First-principles data

## Y4IrIn [No. 216]
GGA-PBEsol results
mean density of states in a window of roughly ±0.4 eV centred on EF: 0.832 states/eV per atom

## Ti2CSi MAX phase
mTASK results
mean density of states in a window of roughly ±0.4 eV centred on EF: 0.333 states/eV per atom

## SrLaSi3 [No. 63], neutral antisite lanthanum on the strontium sublattice (LaSr), 30-atom cell
GGA-PBEsol results
mean density of states in a window of roughly ±0.4 eV centred on EF: 0.571 states/eV per atom

## PtCu3Al [No. 160], neutral antisite platinum on the copper sublattice (PtCu) (next to 3 Al, 6 Cu and 3 Pt), 35-atom cell
HSE06 results
mean density of states in a window of roughly ±0.4 eV centred on EF: 0.312 states/eV per atom

## Hf4Ru5Zn [No. 123]
GGA-PBEsol results
mean density of states in a window of roughly ±0.4 eV centred on EF: 0.470 states/eV per atom

## NbRu3Al2 [No. 123], gallium incorporated on the aluminum sublattice (GaAl), 1 in 8
r2SCAN+D3(BJ) results
mean density of states in a window of roughly ±0.4 eV centred on EF: 0.405 states/eV per atom

## CaCu2O3 [No. 59]
r2SCAN+D3(BJ)-ATM results
mean density of states in a window of roughly ±0.4 eV centred on EF: 0.272 states/eV per atom

## Sn2Si6C7Ge [No. 160], neutral carbon-site vacancy (VC) (site 6 of 7), 48-atom cell
r2SCAN+SOC results
mean density of states in a window of roughly ±0.4 eV centred on EF: 0.113 states/eV per atom